GaN with dual cation substitution by Be (12.5%) and Sn (12.5%) in the layered-hexagonal (h-BN-type) phase, layers held planar, 0 GPa, Ga$_{36}$Be$_6$Sn$_6$N$_{48}$ quasirandom supercell, single configuration | r2SCAN+rVV10 | effective coordination number of N 3.3 | mean bond length of N 1.909 Å
TiAl in P4/mmm, Br trapped at a vacancy of Ti | r²SCAN (remark: not checked against measurements; run without spin, though r2SCAN would give the crystal moments) | log10 of the vacancies per host atom needed to trap half of the Br (100 °C) -50.7 | log10 of the vacancies per host atom needed to trap half of the Br (400 °C) -28.5 | log10 of the vacancies per host atom needed to trap half of the Br (800 °C) -18.2
free-standing (-111) slab of monoclinic (P21/c) ZrO$_2$ with 6 cation layers, bare, doped with 1 Ta for Zr and 1 N for O per 44 Å² cell, dopants in the middle layers | r2SCAN+rVV10 (remark: not checked against measurements) | mean change on doping in the bond vectors of cation layer 1 (counted from the surface, mean of both faces) 0.01 Å | mean change on doping in the bond vectors of cation layer 2 (counted from the surface, mean of both faces) 0.03 Å | mean change on doping in the bond vectors of cation layer 3 (counted from the surface, mean of both faces) 0.07 Å
antipolar orthorhombic Pbca Hf$_{0.5}$Zr$_{0.5}$O$_2$ with a strontium cation fraction of 3.12% and a compensating oxygen-vacancy concentration of 1.56% of O sites, epitaxially strained to the (001) plane of the polar phase at +2% biaxial strain, in its own lowest-energy orientation, single Zr$_{16}$Hf$_{15}$SrO$_{63}$ SQS | r2SCAN+rVV10 (remark: not checked against measurements) | calculated band gap (counting any defect levels) 4.41 eV
Pca2₁ Hf$_{0.5}$Zr$_{0.5}$O$_2$ with 6.25% Sn on the cation sites, (001) film with ε$_{xx}$ = ε$_{yy}$ = -2% in the film plane, one Hf$_{15}$Zr$_{15}$Sn$_2$O$_{64}$ SQS supercell, homogeneous reversal via space group Pbcm, O atoms traversing the cation planes | r²SCAN (remark: the same calculation in r2SCAN+rVV10 missed its lab check; real films switch at far lower fields) | intrinsic coercive field from the path's steepest slope (forward) 15.6 MV/cm | intrinsic coercive field from the path's steepest slope (backward) 15.7 MV/cm
amorphous SiO$_2$ surface model (OH coverage = 4.1 nm⁻²), band of the antisymmetric C-H stretch of CH3 bonded to C (4 modes per cell) at the reacting site after the step O-H* + SiMe3(NEt2) → O-SiMe2(NEt2)* + CH4, 1.5 nm² per periodic cell | r2SCAN+rVV10 (remark: one small patch, and a learned potential made the glass; the product may have lower forms) | mean length of the stretching bonds 1.092 Å | Cartesian force constant between the bond's two atoms (along the bond) 30.0 eV/Å²
α-Al$_2$O$_3$ in R-3c, #167, germanium–fluorine defect pair (GeAl–FO), most stable geometry for each charge state | HSE06 (remark: not checked against measurements) | lowest principal value of the elastic dipole (positive if it expands the crystal) (charge 0) 13.8 eV | middle principal value of the elastic dipole (positive if it expands the crystal) (charge 0) 20.0 eV | highest principal value of the elastic dipole (positive if it expands the crystal) (charge 0) 22.9 eV
amorphous HfO$_2$ surface with F at an areal density of 6.7 atoms/nm², C atom (bonded to 3 C and Ru; one of 2 alike) of intact adsorbed Ru(EtCp)2, at a coverage of 0.84/nm² | r2SCAN ΔSCF on r2SCAN+rVV10 geometries (remark: its lab check passed, but had no case like this; one small patch, and a learned potential made the glass; the surface is metastable, as it has a lower form) | core-level C 1s binding energy (from the vacuum level of the adsorbate-free surface, calibrated to one measured line) 290.22 eV
4H-SiC, chlorine–aluminum defect pair (ClC–AlSi), 4H polytype, charge -1, spin 1/2, on the hexagonal site of C and the quasi-cubic site of Si, about C1 symmetry, nucleus: Si with 3 C at 1.83 to 1.84 Å, 1 Cl at 2.47 Å and 1 Si at 2.63 Å, with the most spin | HSE06 | net spin on the atom (in its Voronoi cell) 0.324 electrons | net s spin on the atom (in its PAW sphere) 0.016 electrons | net p spin on the atom (in its PAW sphere) 0.132 electrons | net d spin on the atom (in its PAW sphere) 0.017 electrons
a rearranged form of bare C54-TiSi2(001), after adsorbing 7.7 I per nm², 1.57 nm² cell | rev-vdW-DF2//r2SCAN+rVV10 (remark: a rebuilt layer, which a real surface needn't reach) | work function 5.10 eV | change in work function from the unmodified surface 0.52 eV
Sc(N(CH$_3$)$_2$)3 + O → Sc(CH$_3$NCH$_2$)(N(CH$_3$)$_2$)2 + OH (gas-phase abstraction) | collision theory for hard spheres 5 Å across (remark: not checked against measurements; no saddle was found, and the real rate may be far lower; one step's saddle wasn't found in DFT; the pair may be trapped as a complex) | log10 of an upper bound on the rate constant in cm³ molecule⁻¹ s⁻¹ (100 °C, high-pressure limit) -9.2 | log10 of an upper bound on the rate constant in cm³ molecule⁻¹ s⁻¹ (200 °C, high-pressure limit) -9.2 | log10 of an upper bound on the rate constant in cm³ molecule⁻¹ s⁻¹ (300 °C, high-pressure limit) -9.1 | log10 of an upper bound on the rate constant in cm³ molecule⁻¹ s⁻¹ (400 °C, high-pressure limit) -9.1
oxygen vacancy with incorporated hydrogen near the interface between amorphous ZrO$_2$ and the amorphous Al$_2$O$_3$ beneath it, distance from interface 1 into the amorphous ZrO$_2$: 5.4 Å | HSE06 (remark: one site in one model; the passivant doesn't stay bonded at the defect) | net spin moment (charge state +2) 1 μB | length of the H atom's shortest bond, to O (charge state +2) 0.985 Å | intrinsic atomic orbital (IAO) charge of the H atom (charge state +2) 0.35 e | largest Hirshfeld spin of one atom, on Zr (charge state +2) 0.32 μB
solid Fe(C8H7)(C5H5) (C8H7 has SMILES CC#Cc1ccc[cH-]1), molecular solid crystallizing in P-1, primitive cell containing 4 formula units | rev-vdW-DF2 (remark: this method missed its lab check on differences between like compounds; melting and decomposition are ignored; this method overstates metal-organics' vapor pressures, on average over tenfold; this functional's sublimation energies depend on the pseudopotentials) | log10 of the vapor pressure in Pa (25 °C) -0.7 | log10 of the vapor pressure in Pa (75 °C) 1.7 | log10 of the vapor pressure in Pa (125 °C) 3.4 | sublimation temperature at a vapor pressure of 1 Torr 360 K
aqueous-phase hydrolysis of the B–N linkage in the cluster B(NH$_2$)$_2$-NHB(NH$_2$)$_2$ modelling boron nitride, pure water, 3 explicit water molecules added, associative alternative to the lowest pathway identified | LC-ωPBE-D3(BJ)/SMD//B3LYP-D4 (remark: this method missed its lab check) | Gibbs energy barrier at 25 °C (largest rise from the reactants or any minimum reached first) 99.1 kJ/mol
rearranged form of amorphous Si3N4 with F and NH, one impact of a neutral 5 eV O atom, incident along the normal, aimed at a point 0.1 Å from the highest Si atom, on a line that passes 0.69 Å from F 0.6 Å above the top and 0.10 Å from Si 0.8 Å below the top, slab at 0 K, at the moment of the greatest force on the projectile | r2SCAN molecular dynamics (remark: one trajectory, not a mean; a learned potential made the glass) | force on the projectile 12.6 eV/Å | distance from the projectile to the nearest N atom 1.24 Å | depth of the projectile (below the host's highest atom, negative above it) -0.09 Å
bare aluminum (111) substrate, band of the C-H stretch of CH bonded to two C and Ru (5 modes per cell) at the reacting site after the step RuCp2 → Ru(C5H5)* + C5H5*, 1.1 nm² per periodic cell | PBEsol (remark: such values missed their lab check in r2SCAN+rVV10; the product may have lower forms) | harmonic wavenumber (intensity-weighted mean) 3154 cm-1